Simulation summary

| compound | symmetry | case | method | remark | ΔE_f [eV atom⁻¹] |
|---|---|---|---|---|---|
| LaAg2AlPb | I4mm, #107 | superlattice with 1/1 periodicity | PBEsol+D3(BJ) | doubtful: it includes the strain energy of another functional's geometry | -0.29 |